Simulation summary

Crystal & Space group & Case & Functional & Remark & Formation energy [eV/atom] \\
\hline
ordered AlSe$_{0.5}$S$_{0.5}$ & #164 & - & rev-vdW-DF2 & - & -0.87 \\
TiIrCuIn & #216 & - & WC & - & -0.35 \\
BaTaAs$_2$ & #194 & - & DFT-HSE06 & doubtful: it includes the strain energy of another functional's geometry & -0.78 \\
MgIn2SeSTe2 & #1 & P1 configuration, 50% heteroatomic pairs & r2SCAN+SOC & doubtful: it includes the strain energy of another functional's geometry & -0.77 \\
SiBi$_4$Te$_7$ & #164 & - & DFT (LDA) & doubtful: it includes the strain energy of another functional's geometry & -0.12 \\
VW$_2$Se$_6$ & #162 & - & r2SCAN+rVV10 & - & -0.50 \\
La$_6$SbPO$_6$ & #8 & - & BEEF-vdW & doubtful: it includes the strain energy of another functional's geometry & -2.91 \\
ScMn$_2$Al$_5$ & #139 & - & DFT-r2SCAN & - & -0.40 \\